Computed values

Formula  Symmetry  Functional  Remark  Result
orthorhombic Al$_2$CoNi  Cmmm  MEAM (force field)  doubtful: it relaxed to a cell whose proportions differ from the given one's by over 8%  atomic volume 11.9 Å³/atom
tetragonal Au$_2$S$_4$Sr  I4$_1$/a  SevenNet-0 (machine-learned potential)  -  enthalpy of formation -0.60 eV per atom